- Sc4CSeS2 [I4/mmm]: GGA-PBEsol (remark: doubtful: the cell and its end members may not have kept one structure) ΔH_mix relative to Sc4CS3 (I4/mmm) and Sc4CSe3 (I4/mmm) 2.541 meV per atom